First-principles data

LAK gives GaVO4 (space group Cmmm) a hole mass (harmonic mean over directions) of 1.825 m_e.
PBE+D3(BJ) gives triclinic Au2AgLiCl8 (space group #2) a hole mass (harmonic mean over directions) of 2.593 m_e.
PBEsol gives tetragonal ZrAl2SrO6 (space group #121) (at a pressure of 10 GPa) a hole mass (harmonic mean over directions) of 0.950 m_e.
PBE gives a 2D slab of InS (indium(II) sulfide) (ΔL/L0 = +1.6% along the in-plane direction orthogonal to a shortest lattice vector, other dimensions clamped) (remark: doubtful) a hole mass (harmonic mean over directions) of 3.441 m_e.
r²SCAN+D3(BJ) predicts that rhombohedral Al4P3As (space group #160) ([1-100]–[0001] shear strain: +6.75%) has a hole mass (harmonic mean over directions) of 0.357 m_e, an energy relative to the unstrained cell of 13.78 meV/atom and a shear stress of 3.202 GPa.
PBE+D3(BJ) gives monoclinic BiSb3Se4Te2 (space group #6) (+1.5% equibiaxial strain in (001)) (remark: doubtful: the gap is so narrow that the bands may be inverted) a hole mass (harmonic mean over directions) of 0.107 m_e.
r²SCAN+rVV10 gives tetragonal SnSrBr4 (space group #129) a hole mass (harmonic mean over directions) of 1.047 m_e.
PBEsol gives tetragonal La2NClI2 (space group #115) a hole mass (harmonic mean over directions) of 1.649 m_e.
In experiments on SiC (P63mc), the hole mass is 1 m_e (6H). r2SCAN predicts that moissanite-6H (carborundum) has a hole mass (harmonic mean over directions) of 0.600 m_e.
revTPSS gives monoclinic Ca2Br3Cl (space group #6) (remark: doubtful) a hole mass (harmonic mean over directions) of 1.521 m_e.
revPBE predicts that tetragonal TiSnPb2O6 (space group #123) (remark: doubtful) has a hole mass (harmonic mean over directions) of 1.504 m_e.
GFN1-xTB (tight binding) predicts that α-trisilicon tetranitride (+1.5% equibiaxial strain in (0001)) (remark: doubtful) has a hole mass (harmonic mean over directions) of 2.547 m_e.
mBJ predicts that monoclinic Zn3Mg2O5 (space group #8) (remark: doubtful) has a hole mass (harmonic mean over directions) of 1.276 m_e.
PBE gives W4SSe7 (space group P3m1) (+2.4% biaxial strain in the (0001) plane, other dimensions held) a hole mass (harmonic mean over directions) of 0.839 m_e.
LAK predicts that orthorhombic K4Cl3Br (space group #47) (-1.2% equibiaxial strain in (010)) (remark: doubtful) has a hole mass (harmonic mean over directions) of 0.985 m_e.
LAK predicts that triclinic BaGe2O5 (barium digermanate) (space group #2) has a hole mass (harmonic mean over directions) of 2.670 m_e.
LDA predicts that orthorhombic ScBN2 (space group #25) (remark: doubtful: the gap is so narrow that the bands may be inverted) has a hole mass (harmonic mean over directions) of 1.237 m_e.
PBEsol predicts that monoclinic PbSi2N4 (space group #11) (remark: doubtful) has a hole mass (harmonic mean over directions) of 1.566 m_e.
r2SCAN predicts that Ba2YInSe5 (space group Cmc21) (-0.5% biaxial strain in the (001) plane) has a hole mass (harmonic mean over directions) of 0.556 m_e, an energy relative to the unstrained cell of 0.365 meV/atom and a mean in-plane stress, positive in tension of -0.334 GPa.
PBEsol gives cubic ZnN2O6 (space group #205) a hole mass (harmonic mean over directions) of 3.402 m_e.
r2SCAN predicts that monoclinic NbTaAg2O6 (space group #5) (remark: doubtful: the cells may differ in a second way, such as a distortion that only some of them made, so their differences needn't come from the stated change) has a hole mass (harmonic mean over directions) of 1.345 m_e.
PBE+D3 predicts that monoclinic LuGa3O6 (space group #8) has a hole mass (harmonic mean over directions) of 0.940 m_e, a shear modulus (Hill average) of 56.20 GPa and a Young's modulus (Hill average) of 148.9 GPa.
PBE gives SnSiO4 (space group C2/m) a hole mass (harmonic mean over directions) of 1.550 m_e.
vdW-DF-cx predicts that K2NaCl3 (space group I4/mmm) has a hole mass (harmonic mean over directions) of 1.905 m_e.
LDA gives monoclinic PbSnSiO6 (space group #3) (remark: doubtful) a hole mass (harmonic mean over directions) of 5.026 m_e.
rSCAN gives monoclinic InAlScYN4 (space group #8) ([001] axis strained uniaxially by -1.2%) a hole mass (harmonic mean over directions) of 0.667 m_e.
PBE predicts that trigonal InNO4 (space group #154) ([11-20] axis strained uniaxially by -2%) (remark: doubtful) has a hole mass (harmonic mean over directions) of 7.090 m_e.
PBEsol predicts that orthorhombic BiTaO4 (bismuth orthotantalate) (space group #65) has a hole mass (harmonic mean over directions) of 0.392 m_e.
rSCAN gives Sb6Se2Te7 (space group C2/m) a hole mass (harmonic mean over directions) of 0.112 m_e.
PBE predicts that Pb2ZrHfO6 (space group P4mm) has a hole mass (harmonic mean over directions) of 0.628 m_e.
PBEsol gives triclinic SnSi2GeO8 (space group #2) a hole mass (harmonic mean over directions) of 1.336 m_e.
PBEsol predicts that a sheet of HfSSe has a hole mass (harmonic mean over directions) of 0.197 m_e.